Sn2STe (P4/mmm, #123) / RPBE (remark: without LO-TO splitting) / maximum zone-center phonon frequency (no LO-TO splitting): 91 1/cm
PtCu5 (P2/m) / EAM (force field) (remark: without LO-TO splitting) / maximum zone-center phonon frequency (no LO-TO splitting): 278 1/cm